{"formula": "SiGeO4", "sg": "P21212", "xc": "rigid-ion Morse (force field)", "mean atomic volume [Å³ per atom]": 8.9}